HSE06 on r2SCAN geometries run on InGaZnO4 quenched into the amorphous state at 270 K ps⁻¹, O atom (bonded to 1 In, 1 Ga and 2 Zn; 3.10 Å from the defect) at an O vacancy holding two H (charge 0; as two H on metals; the missing O was bonded to 1 In, 1 Ga and 2 Zn; nearest metals Ga at 1.9 Å, Zn at 2.1 Å, Zn at 3.1 Å, In at 3.3 Å and In at 3.4 Å) (remark: such values missed their lab check; a learned potential made the glass; includes a lasting rearrangement of the glass) finished: ¹⁷O NMR quadrupolar coupling parameter C_Q = 2.63 MHz